Calculated properties

formula  symmetry  case  functional  remark  result  experimental value
LiAg₄Cl₅  I4/m  -  SevenNet-l3i5 (machine-learned potential)  -  elastic stiffness constant C44 8.19 GPa; Poisson's ratio (Voigt–Reuss–Hill average) 0.408; longitudinal wave speed cL in a polycrystal 3.164 km/s; aggregate shear-wave velocity VS 1.250 km/s; θD^el 151.9 K  -
ZrSn2S5Se  P3m1  -  LDA  -  calculated direct band gap 0.920 eV  -
LaZnAl₂Si  I4mm  -  PBEsol  -  N(E) within ~0.2 eV of EF 0.493 states/eV per atom; Hill shear modulus 43.23 GPa; modulus of elasticity (Hill average) 111.2 GPa; elastic stiffness constant C11 123.0 GPa; elastic stiffness constant C12 64.66 GPa; elastic stiffness constant C13 69.81 GPa  -
ordered Sc₀.₄Ga₀.₄In₀.₂N  Immm  -  SevenNet-0 (machine-learned potential)  doubtful: the cell and its end members may not have kept one structure  ΔH_mix relative to Sc₄InN₅ (Immm) and Ga₄InN₅ (Immm) 26.62 meV per atom  -
RuPSe  P21/c  at 12 GPa  N12-SX  -  calculated direct band gap 1.694 eV  -
rock-salt PbSe  Fm-3m  -1% isotropic strain within the (110) plane  HSE06  -  calculated direct band gap 0.649 eV  unstrained PbSe (rocksalt, Fm-3m): smallest direct gap = 0.29 eV (300 K, direct)
La2AgAuIn2Ga4  C2  -  r2SCAN+SOC  -  N(E) within ~0.4 eV of EF 0.300 states/eV per atom  -
TaMnTe4  P2/m  -  N12  doubtful: it includes the strain energy of another functional's geometry  heat of formation -0.2 eV per atom  -
TaRu5Al4  P4/mmm  -  HSE06  doubtful: it includes the strain energy of another functional's geometry  heat of formation -0.9 eV per atom  -
Zr₃Nb₃Ir₂  Pmm2  at the lattice parameters of Ti₃Nb₃Ir₂  r2SCAN  -  dimensionless electron–phonon coupling λel-ph 0.489; mean free path of electrons at 300 K 4.309 nm  -
AuAlI₄  I-4  -  r2SCAN  -  calculated direct band gap 2.841 eV  -
MoAu₃Zn₂  P4/mmm  -  PBEsol  -  average volume per atom 15 Å3/atom  -
Mo₃Pb  Pm-3n  -  PBEsol  -  average volume per atom 17 Å3/atom  -
In2Ga2Al3As7  R3m  -  PET-MAD-S 1.6 (machine-learned potential)  -  heat of formation -0.5 eV per atom  -
Tl₃VSe₂S₂  Fmm2  -  vdW-DF2  -  average volume per atom 32 Å3/atom  -
Lu₂InSn₃O₆  C2/m  -3% isotropic strain within the (010) plane  PBEsol+D3(BJ)  -  calculated bandgap energy 0.0 eV  -